MgZrSn [P4/nmm]
functional: r2SCAN+rVV10
density of states within about 0.2 eV of the Fermi level: 0.429 states/eV per atom

NbW2 [Cmmm], (100) surface, 9.5 Å film
functional: r2SCAN
density of states within about 0.2 eV of the Fermi level: 0.826 states/eV per atom

Hf4MoGe3(101) [I4/mcm], 9.3-Å-thick slab
functional: HSE06
density of states within about 0.2 eV of the Fermi level: 0.426 states/eV per atom

Ta [Im-3m]
functional: vdW-DF2
density of states within about 0.2 eV of the Fermi level: 1.382 states/eV per atom
mean Fermi velocity: 5.879 10⁵ m/s

Co5Cu2 [R-3m]
functional: BEEF-vdW
density of states within about 0.2 eV of the Fermi level: 0.873 states/eV per atom
spin polarisation near the Fermi level: -65.80 %
largest spin moment on one atom: 1.650 μB

RuO2 [P4_2/mnm]
functional: HSE06
density of states within about 0.2 eV of the Fermi level: 0.192 states/eV per atom

Sc2PBi(11-20) [P6_3/mmc], 9.4-Å-thick slab
functional: r2SCAN+SOC
density of states within about 0.2 eV of the Fermi level: 0.576 states/eV per atom

Zr4N5(001) [C2/m], 13.6-Å-thick slab
functional: PBEsol
density of states within about 0.2 eV of the Fermi level: 0.212 states/eV per atom

SnTe3(100) [P4/nmm], 4.4-Å-thick slab
functional: PBEsol
remark: doubtful
density of states within about 0.2 eV of the Fermi level: 0.303 states/eV per atom

Zr5NiZn4(101) [P4/mmm], 9.6-Å-thick slab
functional: LDA
density of states within about 0.2 eV of the Fermi level: 0.998 states/eV per atom

Hf2VS4Se2 [C2/m]
functional: optB86b-vdW
density of states within about 0.2 eV of the Fermi level: 0.493 states/eV per atom
spin polarisation near the Fermi level: 88.57 %
largest spin moment on one atom: 1.099 μB

V4GeSiN2 [P-6m2], (11-20) surface, 7.3 Å film
functional: PBEsol
density of states within about 0.2 eV of the Fermi level: 0.881 states/eV per atom

Au2SnSb(11-20) [R-3m], 6.1-Å-thick slab
functional: r2SCAN+SOC
density of states within about 0.2 eV of the Fermi level: 0.495 states/eV per atom

Ag2Cu [Fmmm]
functional: r2SCAN
density of states within about 0.2 eV of the Fermi level: 0.262 states/eV per atom

SrFeB [P4/nmm], (100) surface, 9.2 Å film
functional: HSEsol
density of states within about 0.2 eV of the Fermi level: 0.337 states/eV per atom
spin polarisation near the Fermi level: 2.13 %
largest spin moment on one atom: 2.272 μB

Sc4CS3(100) [I4/mmm], 12.6-Å-thick slab
functional: HSE06
density of states within about 0.2 eV of the Fermi level: 0.350 states/eV per atom

Sc5HfZn6, thin film exposing the (010) face, slab thickness ca. 14 Å, Miller indices {110} in the underlying cubic lattice, Lu substitution at the outermost Sc positions
functional: r2SCAN
density of states within about 0.2 eV of the Fermi level: 0.933 states/eV per atom

In2Sn [C2/m], (001) surface, 13.0 Å film
functional: LDA
remark: doubtful
density of states within about 0.2 eV of the Fermi level: 0.465 states/eV per atom

Pt3AgGa2(110) [P4/mmm], 6.1-Å-thick slab
functional: TASK
density of states within about 0.2 eV of the Fermi level: 0.272 states/eV per atom

Rh2CoSn(100) [I4/mmm], 4.0-Å-thick slab
functional: MS1
density of states within about 0.2 eV of the Fermi level: 0.704 states/eV per atom
spin polarisation near the Fermi level: -21.44 %
largest spin moment on one atom: 2.047 μB

Ti2MoCu [P4/mmm]
functional: r2SCAN+SOC
density of states within about 0.2 eV of the Fermi level: 0.937 states/eV per atom
mean Fermi velocity: 3.351 10⁵ m/s

B1 ScSe(110), 3.8-Å-thick slab
functional: HSE06
density of states within about 0.2 eV of the Fermi level: 0.615 states/eV per atom

TiZrTaSe6 [R3]
functional: r2SCAN+D3(BJ)
density of states within about 0.2 eV of the Fermi level: 0.416 states/eV per atom

Ag3Cu(100) [P4/nmm], 7.1-Å-thick slab
functional: HSE06
density of states within about 0.2 eV of the Fermi level: 0.230 states/eV per atom

Zr4CuAs [P4/mcc], (101) surface, 8.3 Å film
functional: HSE12
density of states within about 0.2 eV of the Fermi level: 0.518 states/eV per atom

Au5Zn2(001) [C2/c], 11.0-Å-thick slab
functional: r2SCAN+D3(BJ)-ATM
density of states within about 0.2 eV of the Fermi level: 0.277 states/eV per atom

MnNi2Al3 [P4/mmm], (110) surface, 5.9 Å film
functional: r2SCAN
density of states within about 0.2 eV of the Fermi level: 0.551 states/eV per atom
spin polarisation near the Fermi level: -28.24 %
largest spin moment on one atom: 3.562 μB

IrCo [Pnma], (010) surface, 8.4 Å film
functional: r2SCAN
density of states within about 0.2 eV of the Fermi level: 1.186 states/eV per atom
spin polarisation near the Fermi level: -8.39 %
largest spin moment on one atom: 2.039 μB

Hf4NiGe4 [C2/m]
functional: r2SCAN
density of states within about 0.2 eV of the Fermi level: 0.468 states/eV per atom

TiZn3(0001) [P6_3/mmc], 4.3-Å-thick slab
functional: PBEsol
density of states within about 0.2 eV of the Fermi level: 0.788 states/eV per atom

Hf5Fe4Pd [P4/mmm]
functional: r2SCAN+rVV10
density of states within about 0.2 eV of the Fermi level: 0.339 states/eV per atom

Pd2Bi(110) [Cmc2_1], 10.1-Å-thick slab
functional: PBEsol
density of states within about 0.2 eV of the Fermi level: 0.535 states/eV per atom